Computed values

| Formula | Space group | Theory | Remark | Energy of mixing from CsHF2 and TlHF2 in the R-3m structure [meV/atom] |
|---|---|---|---|---|
| CsTl2H3F6 | C2/m | HSE06 | doubtful: it includes the strain energy of another functional's geometry | 0.080 |